Simulation summary

PET-OMAD-S (machine-learned potential) predicts that ordered Hf₀.₅Zr₀.₂₅Ti₀.₂₅O₂ in P4̄2m (uniaxially strained by +0.75% along [100]) has an atomic volume of 10.6 Å3/atom.